Calculated properties

Within r²SCAN, cubic RuMo [Pm-3m] is found to have a magnetic moment of 0.64 μB/atom. Within GGA-PBEsol, tetragonal Rh2NpGe2 [I4/mmm] ((110) in-plane biaxial strain of +1.5%) is found to have a density of states within about 0.2 eV of the Fermi level of 1.813 states/eV per atom, a spin polarisation near the Fermi level of 74.89 %, a largest spin moment on one atom of 3.662 μB, an energy relative to the unstrained cell of 7.103 meV/atom and a mean in-plane stress, positive in tension of 4.425 GPa. orthorhombic calcium pentafluoroaluminate [Immm] was studied in HSE, where its calculated band gap equals 9.45 eV. Within HSE, SrCuSe2 [Cmcm] (+2.4% biaxial strain in the (001) plane, other dimensions held) is found to have a density of states within about 0.2 eV of the Fermi level of 0.089 states/eV per atom. Li2PbSnS2Se2 [C2] was studied in r²SCAN+rVV10, where its calculated band gap equals 2.21 eV. Within HSE, TiCu2Al [P4/mmm] is found to have an elastic Debye temperature of 494.4 K. Within HSE, monoclinic MoZn2O4 [C2/c] is found to have a calculated smallest direct gap of 1.130 eV. Within r²SCAN, trigonal VSn2Ga3Ca3O14 [P321] is found to have a density of 4.692 g/cm³, a mean distance to the nearest neighbour of 1.946 Å, a lattice constant a of 8.251 Å, a lattice constant c of 5.053 Å and a mean distance from the Ga site to its 4 nearest neighbours of 1.870 Å. Within GGA-PBEsol, orthorhombic CuCoMnV [Pmmm] (remark: doubtful) is found to have a density of 8.457 g/cm³, a mean distance to the nearest neighbour of 2.467 Å, a lattice constant a of 3.375 Å, a lattice constant b of 3.601 Å, a lattice constant c of 3.690 Å and a mean distance from the Cu site to its 12 nearest neighbours of 2.515 Å. Within PET-MAD-S 1.6 (machine-learned potential), tetragonal Pt4Mo [I4/mmm] is found to have a shear modulus (Hill average) of 84.92 GPa, a Young's modulus (Hill average) of 226.6 GPa, an elastic constant C11 of 390.4 GPa, an elastic constant C12 of 119.7 GPa, an elastic constant C13 of 167.7 GPa and an elastic constant C33 of 363.3 GPa. monoclinic VNb3Se10 [Pm] was studied in PET-MAD-S 1.6+D3(BJ) (machine-learned potential), where its lowest optical phonon at the zone centre (negative if imaginary) equals 11.71 cm⁻¹. Within r²SCAN, Ru6CoNi3 [P4mm] (-3.6% biaxial strain in the (001) plane) (remark: doubtful) is found to have a largest spin moment on one atom of 1.585 μB. Within SCAN, tetragonal In2Ba2P2O [I4/mmm] is found to have a calculated band gap of 0.00 eV. tetragonal Pt2MnSc [P4/mmm] was studied in TM (remark: doubtful: it includes the strain energy of another functional's geometry), where its formation energy equals -0.81 eV/atom. Mg3Cu4Sn [I4/mmm] was studied in r²SCAN+SOC, where its density of states within about 0.2 eV of the Fermi level equals 0.239 states/eV per atom. Within HSE06+D3, α-antimony tritelluride is found to have a calculated band gap of 0.37 eV. In experiments on it, the band gap is 0.3 eV (rhombohedral). tetragonal RuMnGdGe2 [I-4m2] (+3% biaxial strain parallel to (001), zero out-of-plane strain) was studied in PBEsol+DMFT, where its largest lasting moment of a d shell in the paramagnet equals 2.841 μB and its largest instantaneous moment of a d shell equals 3.166 μB. Within WC, Co5GaAs [P4/mmm] is found to have a magnetic moment of 0.60 μB/atom. tetragonal AgGaBa2O4 [P4/mmm] (keeping the Ba2ScAgO4 lattice) was studied in HSE, where its elastic constant C33 equals 123.4 GPa, its elastic constant C44 equals 22.85 GPa, its Poisson's ratio (Hill average) equals 0.281, its longitudinal speed of sound in a polycrystal equals 4.161 km/s, its transverse speed of sound in a polycrystal equals 2.295 km/s and its elastic Debye temperature equals 291.0 K. Within r²SCAN, tetragonal AlAgGeS4 [I-4] is found to have a lowest optical phonon at the zone centre (negative if imaginary) of 60.34 cm⁻¹, an onset of strong absorption (10 per μm) of 3.174 eV, a reflectance at 589 nm of 19.24 %, a refractive index at 589 nm of 2.563, an extinction coefficient at 589 nm of 0.000 and a refractive index at 193 nm of 2.261. Within r²SCAN, monoclinic indium(I) sulfide [C2/m] is found to have a density of states within about 0.2 eV of the Fermi level of 0.196 states/eV per atom. rhombohedral Cr4V3 [R-3] was studied in SG4, where its density of states within about 0.4 eV of the Fermi level equals 0.896 states/eV per atom. Within LDA, cubic Au7Ir [Fm-3m] is found to have a density of states within about 0.2 eV of the Fermi level of 0.576 states/eV per atom. Within r²SCAN-L, MgHfPd2 [Fm-3m] is found to have a volume of 17.1 Å³/atom.